| compound | space group | theory | result |
|---|---|---|---|
| GdRu4P12 | Im-3 | PBE+U | net magnetization 0.4 Bohr magnetons per atom |
| Hf3Ta2Se8Te2 | P3m1 | r2SCAN+D3(BJ) | V/N 25 Å3/atom |